Crystal & Method & Remark & Static dielectric constant \\
\hline
amorphous 75.8HfO$_{2}$·17.4Sc$_{2}$O$_{3}$·6.8Ta$_{2}$O$_{5}$ & r²SCAN & a learned potential made the glass & 19.6 \\
amorphous Si60B20P20 oxide & r²SCAN & a learned potential made the glass & 3.90 \\
amorphous 47.1In$_{2}$O$_{3}$·44.1GeO$_{2}$·8.8SnO$_{2}$ & r²SCAN & a learned potential made the glass & 13.6 \\
amorphous 38.4Al$_{2}$O$_{3}$·20.5B$_{2}$O$_{3}$·19.6Na$_{2}$O·21.4SiO$_{2}$ & r²SCAN & a learned potential made the glass & 6.32 \\